{"formula": "amorphous Si3N4 with 4.3 NH2 and 4.3 NH per nm², carrying the product of Ru(tmm)(CO)3 → Ru(tmm)(CO)2* + CO", "case": "reaction Ru(tmm)(CO)2* + H2 → Ru(tmm)(CO)(H2)* + CO, surface cell area 1.16 nm², p = 10 Pa", "xc": "transition-state theory on ωB97M-V//r²SCAN+rVV10", "remark": "not checked against measurements; a lower path may exist; its edge-sharing tetrahedra may be unusually reactive; one patch of a glass that a learned potential made; the slab has a lower form; with estimated vibrations", "log10 of the rate constant from the adsorbed state in s⁻¹ at 250 °C": -7.8}